compound	space group	functional	largest altermagnetic splitting [eV]	mean altermagnetic splitting [eV]	lead of the best altermagnetic order over the best other [meV per magnetic atom]
Ba2Fe2O5	I-42m	r2SCAN+rVV10	0.38	0.107	75.5